Simulation summary

crystal & space group & system & functional & result \\
\hline
tetragonal VMoO₅ & P4/n, no. 85 & (201) surface plane, terminated by O over O (out of VO₂), VO (out of VO₂) and O, from the bulk band edges & r2SCAN+rVV10 & electron affinity 5.2 eV \\
orthorhombic Ca₃MgTe₄ & Cmmm, no. 65 & (241) surface plane, terminated by Ca₂Te₂ (out of Ca₃MgTe₄) over Ca₃MgTe₄, from the bulk band edges & r2SCAN+rVV10 & ionization energy 4.5 eV \\